| crystal | system | functional | remark | result |
|---|---|---|---|---|
| free-standing (001) slab of monoclinic (P21/c) HfO₂ with 4 cation layers | clean surface | one-shot HSE06 on r2SCAN+rVV10 orbitals and geometries | not checked against measurements | specific surface energy (mean of both faces) 1.59 J m-2; E − E(bulk monoclinic P21/c) 654.4 meV per cation |
| antipolar Pbca Hf₀.₅Zr₀.₅O₂ (010) slab in vacuum (5 cation layers) | bare slab with cations ordered in alternating Hf and Zr planes, Miller indices for a 10.0 × 5.2 × 5.1 Å cell | one-shot HSE06 on r2SCAN+rVV10 orbitals and geometries | not checked against measurements | specific surface energy (mean of both faces) 1.66 J m-2; E − E(bulk monoclinic P21/c) 579.0 meV per cation; parent-crystal ΔE vs. bulk monoclinic (P21/c) 54.8 meV per cation |
| a free-standing (101) film of 6 cation layers cut from tetragonal (P42/nmc) ZrO2 | indexed on a 3.6 × 3.6 × 5.2 Å cell, bare | PBEsol on r2SCAN+rVV10 geometries | not checked against measurements | specific surface energy (mean of both faces) 1.19 J m-2; E − E(bulk monoclinic P21/c) 360.6 meV per cation; parent-crystal ΔE vs. bulk monoclinic (P21/c) 78.7 meV per cation; abs(E_vac(top face) − E_vac(bottom face)) 0.00 eV |